DFT results

Task: estimate the RPBE//rev-vdW-DF2 result for the reaction Ru(acac)2(CO)2* → Ru(acac)(CO)2* + acac* on Ru(0001) precovered with 7.5 O per nm² (1.59 nm² cell, acac: acetylacetonate) (remark: any barrier to entering the layer is left out; only an estimate, as no saddle converged).
Answer: energy of the transition state relative to the gas-phase reactant 2.47 eV